Calculated properties

| Compound | Space group | Theory | Modulus of rigidity [GPa] | Tensile modulus [GPa] | Poisson's coefficient ν | Crystal density [g/cc] | Bulk modulus under hydrostatic loading [GPa] | Universal anisotropy |
|---|---|---|---|---|---|---|---|---|
| Sr2BiAs2 | P4/mbm | r²SCAN+rVV10 | 24.4 | 62.8 | 0.29 | 6.25 | 48.7 | 0.44 |
| Mg₃Ru₂ | P4₁32 | r2SCAN | 55.0 | 142 | 0.30 | 5.53 | 116 | 0.34 |
| Ba₂MnO₄ | Pnma | r²SCAN+U | 24.2 | 65.3 | 0.35 | 5.62 | 68.6 | 1.0 |
| CsNaCdS₂ | I-4m2 | r²SCAN+rVV10 | 14.9 | 37.6 | 0.26 | 4.05 | 26.0 | 0.46 |